Simulation summary

[r2SCAN] ZrSi2O6 in C2/c, No. 15: bulk elastic modulus = 87 GPa
[PBEsol] HfMoO4 (31-2) surface in C2/m, No. 12: specific surface energy = 1.13 J/m2
[r2SCAN] CaSc2O4 in Pnma, No. 62: κL along the highest-κ direction at 300 K (r2SCAN, BTE) = 11.16 W/mK
[r2SCAN] Ba(BF4)F in P21/m, No. 11: theoretical density = 4.23 g cm⁻³, decomposition energy (negative if stable) = -3 meV atom⁻¹, atomization energy per atom = 5.42 eV/atom
[G0W0 with spin-orbit coupling] GeSi3O8 in P3221, No. 154: computed VBM–CBM gap = 8.85 eV
[r2SCAN] Zr5Zn4 in I4/mmm, No. 139: cell volume per atom = 19.0 Å³/atom
[Boltzmann equation in r2SCAN+rVV10] KLuZnTe3 in Cmcm, No. 63: proportion of κL due to wave-like phonon tunnelling at 300 K (Boltzmann equation, r2SCAN) = 7.29 %, κL,max/κL,min at 300 K (r2SCAN, BTE) = 5.29, smallest principal value of the lattice thermal conductivity tensor at 300 K from the Boltzmann transport equation with r²SCAN = 0.45 W/mK, ⟨Γ/ω⟩ (phonon BTE, r2SCAN, 300 K) = 2.35 %, direction-averaged lattice contribution to the thermal conductivity at 300 K from Boltzmann transport theory at the r2SCAN level = 1.40 W/mK
[r2SCAN+U] Sc4V2O9 in P-3c1, No. 165: enthalpy of formation = -3.42 eV/atom
[r2SCAN] Hf9Re4As (11-20) surface in P63/mmc, No. 194: specific surface energy = 2.14 J/m2
[r2SCAN] Pb6WO6(BO3)2 in Cmcm, No. 63: r2SCAN electronic dielectric constant = 4.55
[r2SCAN+U] Ni2IO6 in Pnnm, No. 58: bulk elastic modulus = 124 GPa
[r2SCAN's bands fitted to HSE06's (with spin-orbit coupling)] Sr3In2P4 in Pnnm: Eg of the adopted band structure in HSE06 with spin-orbit interaction = 1.33 eV
[r2SCAN] BaPd3Sn2 in P6mm, No. 183: theoretical density = 8.51 g cm⁻³, decomposition energy (negative if stable) = 42 meV atom⁻¹, atomization energy per atom = 4.13 eV/atom, DOS at the Fermi level = 0.401 per eV per atom
[r2SCAN0, of the electrons alone, at long wavelengths] Sc2Ge2O7 in Fd-3m, No. 227: optical birefringence = 0.000, refractive index = 1.971; vs experiment: Sc2Ge2O7 (C2/m): refractive index = 1.847
[r2SCAN] BaZnBe2O4 in P-62c, No. 190: cell volume per atom = 12.1 Å³/atom
[r2SCAN] Ca2GaPN4 (110) surface in Pmn21, No. 31: specific surface energy = 0.63 J/m2
[r2SCAN] TiV2C2 (0001) surface in R-3m, No. 166: vacuum work function = 4.65 eV
[r2SCAN+rVV10] V2O5 in Pnma, No. 62: interband spacing to the next-higher band at the electron band edge = 0.07 eV, minimum splitting between the top two valence bands near the VBM = 0.00 eV, hole effective mass in the lightest direction = 3.35 m_e, mh* along the heaviest direction = 7.85 m_e, depth of the highest opposite-spin valence state below the valence band maximum = 0.00 eV, splitting between the top two valence bands at the VBM = 0.00 eV
[r2SCAN] Sc3MgN in Pm-3m, No. 221: enthalpy of formation = -0.90 eV/atom
[r2SCAN] Ga4GeSb2Te in I-42m, No. 121: enthalpy of formation = -0.23 eV/atom
[HSE06] MgHgO2 in R-3m: highest principal lattice thermal conductivity at 300 K from the Peierls–Boltzmann equation with the HSE06 hybrid functional = 25.85 W/mK
[HSE06] PtVO4 in I41md, No. 109: computed VBM–CBM gap = 2.09 eV
[r2SCAN] Al2TiO5 in Pnma, No. 62: enthalpy of formation = -3.02 eV/atom; vs experiment: Al2TiO5 (Cmcm): formation enthalpy = -2625.5 kJ/mol, or -3.4014 eV/atom (298 K)
[r2SCAN] CaMgGeO4 in Pnma: bulk elastic modulus = 105 GPa
[Boltzmann equation in r2SCAN] ZnBe3Se4 in I-42m, No. 121, temperature: 300: direction-averaged lattice contribution to the thermal conductivity at 300 K from Boltzmann transport theory at the r2SCAN level = 25.83 W/mK, smallest principal value of the lattice thermal conductivity tensor at 300 K from the Boltzmann transport equation with r²SCAN = 25.34 W/mK, κL,max/κL,min at 300 K (r2SCAN, BTE) = 1.03, mean phonon Γ/ω (r2SCAN, 300 K) = 0.5 %, proportion of κL due to wave-like phonon tunnelling at 300 K (Boltzmann equation, r2SCAN) = 0.54 %
[linear response in r2SCAN] Y2AlGe2Si in Pnma, No. 62: electron-phonon coupling constant = 0.83
[r2SCANh] weberite-type La3TaO7 in Cmcm, No. 63: cell volume per atom = 14.9 Å³/atom
[r2SCAN0] Ba2LaTaO6 in C2/m, No. 12: static relative permittivity = 35.2; vs experiment: Ba(La0.5Ta0.5)O3 (alloy): static permittivity = 27.1 (ceramic, at 8.7 GHz)
[r2SCAN] Cr3AlB4 in Pmmm, (001) surface: vacuum work function = 4.00 eV
[r2SCAN] 1T-RhTe2 in P-3m1, No. 164: root-mean-square band velocity at EF = 7.09 10⁵ m/s, plasma frequency ωp along a = 5.82 eV, plasma frequency along the b axis = 5.82 eV, plasma frequency along the c axis = 4.41 eV, r2SCAN mean in-plane plasma frequency ωp,∥ = 5.82 eV
[r2SCAN+rVV10] permingeatite (Cu3SbSe4), (111) face: specific surface energy = 0.46 J/m2
[r2SCAN+rVV10] Sc7Ga2Te2 in C2/m, No. 12 (remark: the magnetic order is undecided): highest magnetic moment on any atom = 0.27 Bohr magnetons, saturation magnetization = 0.12 T, Fermi-level spin polarization magnitude = 18 %, energy by which FM order is favored over the best competing order = 0.0 meV per magnetic atom